Computed values

- C-type Sc2O3, Se dopant on an O site: DD-RSH-CAM (remark: this charge state isn't settled) nearest-neighbour Se–Sc distance, charge state 0 2.38 Å, Se displacement from the ideal lattice site, charge state 0 0.41 Å, nearest-neighbour Se–Sc distance, charge state -2 2.38 Å, Se displacement from the ideal lattice site, charge state -2 0.38 Å